bare copper(111), bis(ethylcyclopentadienyl)ruthenium adsorbed on a full inhibitor layer of HCOOH (bound by HCOOH → CHO2* + ½ H2; 6.7 per nm²), slab cell with a surface area of 1.48 nm²; r²SCAN+rVV10; smallest separation between an Ru atom of the molecule and an H atom of an inhibitor: 2.90 angstrom; Δz of the precursor's Ru from the undisturbed layer's top heavy atom, positive above it: 3.3 angstrom; net molecular charge in the adsorbed state (Bader partitioning): 0.04 e